| Formula | Case | Theory | Remark | Result |
|---|---|---|---|---|
| gaseous PhNMe2 | name: N,N-dimethylaniline | PBE0-D3(BJ)//ωB97X-D3(BJ) | - | ionization energy without geometry relaxation 7.19 eV; adiabatic ionisation potential (AIP) 7.03 eV |
| gaseous Cu(NH2)(acac) | name: (acetylacetonato)(amido)copper | B2GP-PLYP-D3(BJ)//ωB97X-D3(BJ) | not checked against measurements | ionization energy without geometry relaxation 8.39 eV |
| gaseous SiBr(OMe)2 | name: bromodimethoxosilicon | CCSD(T)//ωB97X-D3(BJ) | not checked against measurements | ionization energy without geometry relaxation 8.02 eV; adiabatic ionisation potential (AIP) 6.58 eV; vertical electron affinity EA_v 1.14 eV; electron affinity E(optimized neutral) − E(optimized anion) 2.22 eV; negative-ion vertical detachment energy 3.15 eV |
| gaseous SiMe2(OiPr) | name: isopropoxodimethylsilicon | CCSD(T)//ωB97X-D3(BJ) | not checked against measurements | ionization energy without geometry relaxation 7.08 eV; adiabatic ionisation potential (AIP) 5.85 eV; vertical electron affinity EA_v 0.40 eV; electron affinity E(optimized neutral) − E(optimized anion) 1.04 eV; negative-ion vertical detachment energy 1.68 eV |
| gaseous HfCp2H | name: bis(cyclopentadienyl)hydridohafnium | B2GP-PLYP-D3(BJ)//ωB97X-D3(BJ) | not checked against measurements | ionization energy without geometry relaxation 5.69 eV; adiabatic ionisation potential (AIP) 5.64 eV |
| gaseous SiH2Ph | name: dihydrido(phenyl)silicon | PBE0-D3(BJ)//ωB97X-D3(BJ) | not checked against measurements | ionization energy without geometry relaxation 7.51 eV; adiabatic ionisation potential (AIP) 6.83 eV; vertical electron affinity EA_v 0.98 eV; electron affinity E(optimized neutral) − E(optimized anion) 1.39 eV; negative-ion vertical detachment energy 1.84 eV |
| gaseous LuBr3 | name: lutetium tribromide | CCSD(T)//ωB97X-D3(BJ) | not checked against measurements | ionization energy without geometry relaxation 10.79 eV; adiabatic ionisation potential (AIP) 10.12 eV; vertical electron affinity EA_v 1.46 eV; electron affinity E(optimized neutral) − E(optimized anion) 1.67 eV; negative-ion vertical detachment energy 1.78 eV |
| gaseous V(NH2)4 | name: tetraamidovanadium | ωB97M-V//ωB97X-D3(BJ) | not checked against measurements; unsure, as CCSD(T) disagrees | ionization energy without geometry relaxation 7.75 eV; adiabatic ionisation potential (AIP) 7.05 eV; negative-ion vertical detachment energy 1.44 eV |
| gaseous LaF2 | name: lanthanum difluoride | r2SCAN-D4//ωB97X-D3(BJ) | - | ionization energy without geometry relaxation 5.80 eV; adiabatic ionisation potential (AIP) 5.64 eV |
| gaseous RuO2Br | name: bromodioxoruthenium | ωB97M-V//ωB97X-D3(BJ) | not checked against measurements | ionization energy without geometry relaxation 10.41 eV; vertical electron affinity EA_v 3.26 eV; electron affinity E(optimized neutral) − E(optimized anion) 3.52 eV; negative-ion vertical detachment energy 3.68 eV |
| gaseous AgI | name: silver monoiodide | B2GP-PLYP-D3(BJ)//ωB97X-D3(BJ) | includes a large, rough spin-orbit shift | ionization energy without geometry relaxation 8.63 eV |
| gaseous NiO2 | name: nickel dioxide | B2GP-PLYP-D3(BJ)//ωB97X-D3(BJ) | not checked against measurements; a ground state's spin is unsure | ionization energy without geometry relaxation 10.39 eV; vertical electron affinity EA_v 3.95 eV; electron affinity E(optimized neutral) − E(optimized anion) 4.02 eV |